crystal  symmetry  method  energy of formation [eV/atom]
Sc₂Zr₄O₈Se₂S  P3m1, No. 156  r2SCAN+rVV10  -3.24
BiSb₂Se₅  P2₁/m, No. 11  r2SCAN+rVV10  -0.29
In₂AsN  Pna2₁, No. 33  r2SCAN+rVV10  -0.17
Ge₂ON₂  P-1, No. 2  DFT (r2SCAN)  -0.50